Simulation summary

Formula; Space group; System; Functional; Computed E_g (direct) [eV]
Ga4BNP4; Cm; (010) surface, 5.4 Å film; hybrid DFT (HSE06); 1.295